Computed values

According to r2SCAN+rVV10, trigonal Eu8(CN)(CN2)3I9 in P3m1 has an electrons per atom (filled shells, N 2p) of 3.8, a band centre from the valence band top (filled shells, N 2p) of -6.02 eV, an electrons per atom (filled shells, I 5p) of 5.3 and a band centre from the valence band top (filled shells, I 5p) of -4.16 eV.

At the r2SCAN+U level, monoclinic NaCu4(AsO4)3 in C2/c shows an electrons per atom (filled shells, O 2p) of 5.1 and a band centre from the valence band top (filled shells, O 2p) of -2.87 eV.

According to r2SCAN, monoclinic Li2AgNpS4 in P2/m has an electrons per atom (filled shells, Ag 4d) of 9.7, a band centre from the Fermi level (filled shells, Ag 4d) of -3.75 eV, an electrons per atom (filled shells, Np 6d) of 2.5, an electrons per atom (filled shells, Np 5f) of 3.9, a band centre from the Fermi level (filled shells, Np 5f) of -1.36 eV and an electrons per atom (filled shells, S 3p) of 4.7.

According to r2SCAN, tetragonal Na3ZnH5 in I4/mcm has an electrons per atom (filled shells, Zn 3d) of 10, a band centre from the valence band top (filled shells, Zn 3d) of -5.93 eV, an electrons per atom (filled shells, H 1s) of 1.6 and a band centre from the valence band top (filled shells, H 1s) of -2.07 eV.

At the r2SCAN level, tetragonal Ca2Au5Ga3 in P-4m2 shows an electrons per atom (filled shells, Au 5d) of 9.7, a band centre from the Fermi level (filled shells, Au 5d) of -4.80 eV, an electrons per atom (filled shells, Ga 4s) of 1.2, a band centre from the Fermi level (filled shells, Ga 4s) of -6.86 eV, an electrons per atom (filled shells, Ga 4p) of 2.5 and a band centre from the Fermi level (filled shells, Ga 4p) of -3.44 eV.

At the r2SCAN level, tetragonal Y2CuGa5 in I4mm shows an electrons per atom (filled shells, Ga 4p) of 2.1 and a band centre from the Fermi level (filled shells, Ga 4p) of -2.89 eV.

At the r2SCAN level, tetragonal CuAmOS in P4/nmm shows an electrons per atom (filled shells, Cu 3d) of 9.7, a band centre from the Fermi level (filled shells, Cu 3d) of -2.46 eV, an electrons per atom (filled shells, Am 6d) of 1.3, a band centre from the Fermi level (filled shells, Am 6d) of -4.33 eV, an electrons per atom (filled shells, Am 5f) of 6.3 and a band centre from the Fermi level (filled shells, Am 5f) of -0.88 eV.

According to r2SCAN, tetragonal Sr2MnPt3As4 in P-4m2 has an electrons per atom (filled shells, Mn 3d) of 5.5, a band centre from the Fermi level (filled shells, Mn 3d) of -3.40 eV, an electrons per atom (filled shells, Pt 5d) of 9.0, a band centre from the Fermi level (filled shells, Pt 5d) of -3.67 eV, an electrons per atom (filled shells, As 4s) of 1.7 and a band centre from the Fermi level (filled shells, As 4s) of -11.53 eV.